Simulation summary

Q: What does DFT (PBEsol) give for Ni at the Σ9 (114)[1-10] symmetric tilt grain boundary in fcc Rh (one solute atom per 1.23 nm²) (remark: the same calculation in r2SCAN missed its lab check)?
A: The impurity segregation energy from substitutional solution in bulk rhodium, energetically most favourable site (negative if bound) is -0.26 eV.